Calculations on BeCdHgTe₃ (#8) with MN12-SX yield a calculated lowest direct bandgap of 1.490 eV and a hole eff. mass (directional harmonic avg.) of 0.248 mₑ.
With PBEsol, we obtain for ordered Zr₀.₂₅Ti₀.₇₅O₂ (#6) (+2.4% uniaxial deformation along [010], cell otherwise fixed) a hole eff. mass (directional harmonic avg.) of 1.561 mₑ, a strain energy of 6.112 meV per atom and a σ_uniaxial (tensile > 0) of 6.968 GPa.
With revTPSS, we obtain for AgSn (#194) a near-Fermi-level density of states (DOS, window half-width ≈ 0.2 eV) of 0.358 states/eV per atom, an average Fermi velocity of 11.63 10⁵ m/s and an energy relative to the CsCl-type phase of -23.01 meV per atom.
Calculations on Fe3Si (Fm-3m) with TM yield a net magnetic moment μ of 1.24 μB per atom. When Fe3Si (Fm-3m) is measured, the saturation moment per atom is 1.27 μB (D0_3, 6.5 K, bulk, prepared at 800 C).
Calculations on Mn₂O₃ (#148) (-2% (0001) biaxial strain) with r2SCAN (remark: without LO-TO splitting) yield a highest phonon wavenumber at q = 0 (without LO–TO splitting) of 623 1/cm.
Calculations on K₂SnH₅F (#107) with LDA yield a ΔH_f of -0.61 eV atom⁻¹.
With r2SCAN+rVV10, we obtain for AuSnBi (#216) a volume of 26.7 Å³/atom.
Calculations on RuCoNi₂Si₈ (#166) (external pressure of 6 GPa) with HISS yield a near-Fermi-level density of states (DOS, window half-width ≈ 0.4 eV) of 0.184 states/eV per atom.
With PBEsol, we obtain for Al5AsSb4 (I-4) a B_0 of 57 GPa.
With HSEsol, we obtain for Hf3B4 (Immm) (at 5 GPa) a near-Fermi-level density of states (DOS, window half-width ≈ 0.2 eV) of 0.207 states/eV per atom.
With r2SCAN, we obtain for ordered Si₁.₅Sn₀.₅C (#156) (+1.5% (0001) biaxial strain) a near-Fermi-level density of states (DOS, window half-width ≈ 0.4 eV) of 0.096 states/eV per atom, a strain energy of 6.227 meV per atom and a mean in-plane stress σ_∥ (positive = tensile) of 4.188 GPa.
Calculations on Ni₃Sb₂ (#72) (+2% (001) biaxial strain) with r2SCAN yield a unit cell dimension a of 6.249 Å, a b of 10.61 Å, a unit cell dimension c of 4.859 Å, a D_calc of 8.655 g/cc, an average nearest-neighbor distance of 2.504 Å and a minimum distance from Ni to its nearest neighbors of 2.429 Å.
With HSE06, we obtain for Rb2CoF4 (I4/mmm) (+2% uniaxial strain along [110]) a max. atomic spin moment m_s of 2.787 Bohr magnetons.
Calculations on Mn₄PdPtNi₄ (#83) with HSE06 (remark: doubtful: it relaxed to a cell whose proportions differ from the given one's by over 8%) yield a volume of 13.6 Å³/atom.
With rSCAN, we obtain for ordered La₂Ti₀.₅Zr₀.₅O₅ (#38) a hole eff. mass (directional harmonic avg.) of 2.729 mₑ.
With Stillinger-Weber (force field), we obtain for Cd7Se3Te4 (R3m) (remark: without LO-TO splitting) a highest phonon wavenumber at q = 0 (without LO–TO splitting) of 243 1/cm.